Q: What does PBEsol on HSE06 geometries give for the Li-C pair (Li_Al–C_N) in wurtzite aluminum nitride (charge -2, spin 1/2, about C3v symmetry, nucleus: N with 3 Al at 1.82 to 1.83 Å and 1 Li at 1.99 Å, 3.33 Å from the atom with the most spin, mean of 3 alike)?
A: The ¹⁴N Fermi contact hyperfine constant is 2.66 MHz, the ¹⁴N dipolar HFCC A_dip (A∥ = A_iso + 2A_dip) is 1.25 MHz, the ¹⁴N quadrupole coupling constant e²qQ/h is -0.55 MHz and the net unpaired spin inside the atomic Voronoi polyhedron is 0.024 electrons.